First-principles data

Crystal & Space group & Case & Method & Remark & Result \\
\hline
amorphous In-Ga-Zn oxide (In:Ga:Zn = 1:4:1) & - & O atom (bonded to 1 In and 2 Ga; 3.57 Å from the defect) at interstitial H (charge +1; as a hydroxyl; nearest metals Ga at 2.4 Å, In at 2.7 Å, Ga at 3.0 Å, Zn at 3.1 Å and Ga at 3.4 Å) & LAK on r²SCAN geometries & such values missed their lab check; a learned potential made the glass & nuclear quadrupole coupling constant C_Q of ¹⁷O 5.81 MHz \\
hydrogen-terminated silicon (110) with one Si-H bond per top-layer atom & - & etch step (*Si)(*SiH)2SiH + F2(g) → (*Si)(*SiH)SiHF + *SiHF (F2 breaking the Si-Si chain bond), A$_{cell}$ = 1.25 nm² & r²SCAN+rVV10 & not checked against measurements; the molecule's second half may instead land elsewhere or escape & E(product) − E(separated reactants) -6.88 eV \\
gallium arsenide & F$\bar{4}$3m, No. 216 & Ni interstitial at the Ga core of the perfect 60° dislocation, Burgers vector 1/2⟨110⟩, line along ⟨110⟩, glide plane (111), core structure: glide set, with a 5/7 ring and a single period, one defect per 16.0 Å of line & r²SCAN & this method missed its lab check in Si & segregation energy to the dislocation for charge state 0, sign chosen so that positive means attraction 0.85 eV \\
InAl$_7$N$_8$ & Cm, No. 8 & barium replacing indium (BaIn), ordered alloy, Δμ_Ba = -2.6 eV and Δμ_In = 0 eV relative to the elemental phases & r²SCAN with HSE06 band edges + a polaron self-interaction correction & not converged with the cell's size; not checked against measurements & formation energy (charge 0, Fermi level at VBM) 6.83 eV \\
polar o-HfO$_2$ co-doped with cation-site Gd (12.5%) and anion-site F (6.25%) & - & σ = 0, Hf$_{28}$Gd$_4$O$_{60}$F$_4$ SQS (one configuration), homogeneous P reversal through Pbcm, O anions traversing the metal planes & r²SCAN+rVV10 & not checked against measurements & activation barrier for ferroelectric switching 150.3 meV per formula unit; E$_{reversed}$ − E$_{initial}$ (dopants fixed in place) 12.7 meV per formula unit; spontaneous polarisation along c, taken as half the switched charge 63.3 μC cm⁻² \\
additional nickel atom in the amorphous WO$_3$ matrix & - & E$_F$ at midgap & PBEsol on r²SCAN geometries & not checked against measurements; a learned potential made the glass & equilibrium charge state 2 e \\
GaAlSb$_2$ & P$\bar{4}$m2, No. 115 & nitrogen replacing antimony (NSb), ordered alloy, under the most favorable growth conditions for the defect, Δμ_N = -2.87 eV and Δμ_Sb = 0 eV relative to the elemental phases & r²SCAN+rVV10 with HSE06 band edges & not checked against measurements & formation energy (charge 0, Fermi level at VBM) 3.71 eV; formation energy (charge -1, Fermi level at VBM) 4.75 eV; formation energy (charge -2, Fermi level at VBM) 5.83 eV; formation energy ΔE$_f$ with the Fermi level at the center of the bandgap 3.71 eV \\
amorphous InGaZnO_x (In/Ga/Zn molar ratio 1/1/2) & - & Zn atom (bonded to 4 O; 3.57 Å from the defect) at an O vacancy holding one H (charge -1; as H on metal; the missing O was bonded to 1 In, 1 Ga and 2 Zn; nearest metals In at 2.0 Å, Zn at 2.0 Å, Zn at 2.1 Å, Ga at 2.2 Å and Zn at 3.4 Å) & r²SCAN & such values missed their lab check; a learned potential made the glass; metals trap two of the electrons, and in HSE06 such forms are almost never as stable as charge +1 & zinc-67 quadrupolar coupling C_Q -19.7 MHz; quadrupolar asymmetry parameter η$_Q$ 0.85 \\
bixbyite indium oxide & Ia$\bar{3}$, No. 206 & silver replacing indium (AgIn), In site with 6 O ligands, mean bond length 2.19 Å, net spin moment 0 μB when the charge is 0 and 1 μB when it is -1 & HSE06 & the host also self-traps holes; such values missed their lab check & free-to-bound emission linewidth at 0 K (hole capture in charge state -1) 0.46 eV \\
Al/W co-substituted Pca2₁ HfO$_2$ (Al on 12.5% of cation sites, W on 6.25% of cation sites) & - & zero stress, single Hf$_{26}$Al$_4$W$_2$O$_{64}$ SQS cell, homogeneous polarization switching with polar and spacer layers interchanged & LDA & not checked against measurements & E$_{reversed}$ − E$_{initial}$ (dopants fixed in place) -17.4 meV per formula unit; spontaneous polarisation along c, taken as half the switched charge 45.1 μC cm⁻² \\
the reaction OH* → H* + O* on Al-terminated NiAl(100) & - & - & harmonic transition-state theory on optB88-vdW//rev-vdW-DF2 & the same calculation in rev-vdW-DF2 missed its lab check on barriers & log10 of the forward rate constant in s⁻¹ at 200 °C 6.8; log10 of the forward rate constant in s⁻¹ at 300 °C 7.9; log10 of the forward rate constant in s⁻¹ at 400 °C 8.7; log10 of the reverse reaction rate per site in s⁻¹ at unit coverages and 300 °C 1.8 \\
Al$_2$O$_3$ film on (0001)-oriented 4H-SiC & - & O atom (bonded to 3 Al at 1.80 to 1.95 Å; 4.8 Å from the defect's centre; 4.0 Å into the amorphous Al2O3 from the interface at the C face (000-1) of 4H-SiC) at an O vacancy (charge -1; spin moment 1 μB; 1.8 Å into the amorphous Al2O3 from the interface at the C face (000-1) of 4H-SiC) in a stack & r²SCAN ΔSCF on HSE06 geometries & atoms' shifts narrowly missed their lab check; one small model of the interface; the mean of any spin-split line & O 1s chemical shift from the average binding energy in the bulk-like region of the amorphous Al$_2$O$_3$ in the absence of the defect -0.27 eV \\